Simulation summary

Within rVV10, C9 Si7 [#25] is found to have a ΔEf of 0.73 eV per atom.

Al4 Co6 Hf1 Ta1 [#25] was studied in r²SCAN (remark: doubtful: it includes the strain energy of another functional's geometry), where its ΔEf equals -0.45 eV per atom.

Within r²SCAN, C1 Mo1 N1 Ru1 [#156] is found to have a ΔEf of 0.01 eV per atom.

Within rev-vdW-DF2, Hf1 Pd1 Te4 [#10] is found to have a ΔEf of -0.57 eV per atom.

ordered SnS₀.₅Se₀.₅ [#166] was studied in SevenNet-0 (machine-learned potential), where its ΔEf equals -0.42 eV per atom.

Ge1 O4 W1 [#119] was studied in PBE, where its ΔEf equals -1.70 eV per atom.

Measurements on Mo1 N1 (phase not stated) find a formation enthalpy of -70 kJ/mol. Mo1 N1 [#194] was studied in PBEsol, where its ΔEf equals -0.61 eV per atom.

Cd4Fe4CO [Pmmm] was studied in PBEsol, where its ΔEf equals 0.70 eV per atom.

B1 Ga1 N1 P1 [#187] was studied in r2SCAN+D3(BJ), where its ΔEf equals -0.10 eV per atom.

Within LDA, SiSn [P63mc] (started as P63mc (form 2)) (remark: doubtful: it includes the strain energy of another functional's geometry) is found to have a ΔEf of 0.15 eV per atom.

Within PET-OMat-S (machine-learned potential), Nb1 Pt1 Se2 Te2 [#10] (remark: doubtful: it includes the strain energy of another functional's geometry) is found to have a ΔEf of -0.34 eV per atom.

PdPtGeSi [Pmn21] was studied in PET-OMat-S (machine-learned potential), where its ΔEf equals -0.54 eV per atom.